At the HSE06 hybrid DFT level, Pb$_2$CdBr$_6$ (lead cadmium bromide) in P$\bar{3}$ shows a computed smallest direct band-gap energy E$_g$,dir of 3.98 eV.

At the HSE06 hybrid DFT level, Bi$_{14}$Mo$_5$O$_{36}$ (bismuth molybdenum oxide) in C2 shows a computed smallest direct band-gap energy E$_g$,dir of 3.66 eV and a computed fundamental gap including spin–orbit effects of 3.48 eV.

At the HSE06 hybrid DFT level, La10MgTi7O30 in P3 shows a computed smallest direct band-gap energy E$_g$,dir of 3.81 eV and a computed fundamental gap including spin–orbit effects of 3.72 eV.

According to HSE06 hybrid DFT, GaSiO$_3$ in I4$_1$/a has a computed smallest direct band-gap energy E$_g$,dir of 4.42 eV.